First-principles data

Within r2SCAN+rVV10, monoclinic SbNS (P2_1/c) is found to have an elastic constant C11 of 9.1 GPa, an elastic constant C12 of 1.2 GPa, an elastic constant C13 of 2.3 GPa, an elastic constant C22 of 16.4 GPa, an elastic constant C23 of 13.8 GPa and an elastic constant C33 of 28.9 GPa. Within r2SCAN+rVV10 shifted to the HSE06 gap, monoclinic C2H6BaN4O5 (P2_1/c) is found to have a direct-transition absorption onset at α = 1 × 10⁴ cm⁻¹ of 5.92 eV, a computed absorption edge offset above E_g of 0.02 eV, a direct-transition absorption onset at α = 10 × 10⁴ cm⁻¹ of 5.92 eV, an optical absorption coefficient for vertical transitions at a wavelength of 589 nm of 0.00 per μm and a theoretical maximum power conversion efficiency of a 0.5 μm thick solar cell from direct absorption of 0.0 %. triclinic C12H12N10O10S2Zn (P-1) was studied in hybrid DFT (HSE06), where its computed band gap equals 4.98 eV. Within DFT (r2SCAN), orthorhombic Pd6Cu5Si (Cmmm) is found to have an avg. Bader charge (Pd) of -0.34 e, an avg. Bader charge (Cu) of 0.23 e and an avg. Bader charge (Si) of 0.86 e.